{"formula": "Li2Zn2(CO3)3", "sg": "#155", "xc": "r²SCAN", "ΔEf [eV atom⁻¹]": -1.72}
{"formula": "PbZr3Si4O16", "sg": "P-4m2", "xc": "r²SCAN", "electronic dielectric constant": 4.07}
{"formula": "Sn point defect in the Al24Ga21B3N48 host", "xc": "Our DFT code (r2SCAN, Freysoldt)", "depth of E(+/−) [eV]": -0.277, "defect correlation energy U [eV]": 0.656, "Franck-Condon ionization energy [eV]": 0.492}
{"formula": "Ba2AlSbO6", "sg": "#225", "xc": "r²SCAN", "density [g/cm³]": 6.81, "energy relative to competing phases [meV atom⁻¹]": 17, "E_coh [eV atom⁻¹]": 5.41}
{"formula": "Pd overlayer on Pt/Au(111) held at 150 °C", "xc": "VASP (RPBE)", "εd [eV]": -1.41, "minimum exchange energy with the second layer [eV]": -0.07, "atop M–CO stretch frequency [cm⁻¹]": 467, "stretching frequency ν(C–O) for top-site CO [cm⁻¹]": 2059}
{"formula": "CuGaCl4", "sg": "#16", "xc": "r²SCAN", "net magnetization [μB/atom]": 0.00}
{"formula": "BiSb3Se6", "sg": "Pmn21", "case": "interstitial H", "xc": "r2SCAN+rVV10, against HSE06's band edges", "EC − ED [eV]": 0.53, "acceptor level of interstitial hydrogen above the valence-band maximum [eV]": 0.78, "energy separation between the deepest defect level and the nearest band edge [eV]": 0.53}
{"formula": "Rh2CdGe(101) surface", "sg": "#123", "xc": "r²SCAN", "surface energy [J m⁻²]": 1.37}